First-principles data

formula  case  theory  remark  result
a-InGaZnO₄ (cooling rate 3 K/ps)  O atom (bonded to 1 Ga and 3 Zn; 3.75 Å from the defect) at an O vacancy (charge +2; the missing O was bonded to 1 In, 1 Ga and 2 Zn; nearest metals Zn at 2.1 Å, In at 2.2 Å, Zn at 2.3 Å, Ga at 2.6 Å and Ga at 3.6 Å)  DFT (r2SCAN)  not checked against measurements; a learned potential made the glass; includes a lasting rearrangement of the glass; without the cell's charged background, about 0.2 eV higher per unit of positive charge; with the core hole its sign may differ  initial-state O 1s binding energy relative to the average for oxygen in the defect-free film -0.05 eV; ΔE_B(O 1s, initial state) with respect to the same site in the defect-free cell -0.06 eV
gaseous MoH2F  name: fluorodihydridomolybdenum  ωB97M-V//ωB97X-D3(BJ)  -  spin degeneracy of the electronic ground state 4
GeS₂ glass  reaction Ge-S + H2O → Ge-OH + H-S of one molecule with one Ge-S bond, site selected as typical, Ge–S distance 2.22 Å, first shell of 4 S for the attacked Ge and 2 Ge for the leaving S, Ge–S–Ge = 100°  r2SCAN+rVV10  a learned potential made the glass  ZPE correction to the energy of the unreacted molecule next to the bond (relative to the free gas and bare glass) 0.08 eV; ZPE correction to the reaction energy (from the gas-phase molecule and pristine glass) 0.02 eV
Σ3 (55-1)/(117)[1-10] asymmetric tilt GB in B1-HfN  -  DFT (PBEsol)  not checked against measurements  E_GB 1.515 J m⁻²
Si₃N₄ glass  one H2 molecule, at the bottleneck of one cell, in a ring of 4 Si and 4 N atoms, centered 1.8 Å from the nearest atom of the unperturbed glass, shortest contact H–Si 1.87 Å  r2SCAN on r2SCAN+rVV10 geometries  not checked against measurements; a learned potential made the glass; for the intact gas, which may also react with the glass  permeation barrier (highest point on the lowest-barrier path through the glass, relative to the free gas) 3.27 eV; E_a for diffusion (highest transition state on the easiest route through the glass vs. the most stable site) 2.97 eV
amorphous oxide with a metal composition of In:Ga:Zn = 1:3:6  Zn atom (bonded to 4 O at 1.93 to 2.24 Å), pristine structure from quench run 1  HSE06 on r2SCAN geometries  such values missed their lab check; a learned potential made the glass  ⁶⁷Zn NMR quadrupolar coupling parameter C_Q 36.7 MHz
amorphous oxide with a metal composition of In:Ga:Zn = 2:1:3  O atom (bonded to 1 In and 2 Ga at 1.84 to 2.20 Å), pristine structure from quench run 1  LAK on r2SCAN geometries  such values missed their lab check; a learned potential made the glass  ¹⁷O quadrupole coupling constant (C_Q) 3.67 MHz
Σ5 (310)[001] symmetric tilt GB in CsCl-type RuAl with Mo on Al sites  solute concentration per unit boundary area: 1.18 nm⁻²  LAK + Landauer transport  the same calculation in r2SCAN missed its lab check on pure metals' clean boundaries; the solute hardly binds there; the solute's site lies off the boundary plane; may not be converged  added area-specific resistance vs. the undoped boundary 0.030 fΩ m²; RA product 2.59 fΩ m²; average probability of electron reflection 77.1 %; Landauer–Büttiker conductance per unit area 0.2973 ×10¹⁵ S/m²
amorphous In-Ga oxide (In:Ga = 3:1)  In atom (with a share of the trapped electrons; neighbours O at 2.11, 2.11, 2.26 and 2.42 Å; nearest metal Ga at 2.74 Å; 1.66 Å from the defect) at an O vacancy holding one H (charge -1; as H on metal; the missing O was bonded to 3 In and 1 Ga; nearest metals Ga at 1.3 Å, In at 1.7 Å, In at 2.6 Å, In at 2.6 Å and In at 3.7 Å)  LAK on r2SCAN geometries  such values missed their lab check, which had only other elements; a learned potential made the glass; metals trap two of the electrons, and in HSE06 such forms are almost never as stable as charge +1  ¹¹⁵In NQCC (C_Q) -296 MHz; quadrupole asymmetry parameter η 0.61
anatase TiO2 with 1 Be for Ti and 1 O vacancy in 16 formula units  lowest arrangement found, stress-free, space group P1  DFT (PBEsol)  not checked against measurements  calculated energy gap 2.30 eV
diffusion of the Ni self-interstitial along the Σ5 (210)[001] symmetric tilt grain boundary in fluorite NiSi2  -  DFT (r2SCAN)  not checked against measurements; a path might leave an antisite behind  E_m along [001] 1.88 eV; E_m along [1-20] 1.88 eV; lowest-direction migration energy relative to bulk 0.19 eV; migration barrier in the easiest direction minus the bulk's, plus the segregation energy -2.31 eV
ionizing collision of an electron with a free MoSCl molecule producing MoCl + S⁺ + 2e  -  B2GP-PLYP-D3(BJ)//ωB97X-D3(BJ)  not checked against measurements  thermochemical threshold E_th(0 K) 14.76 eV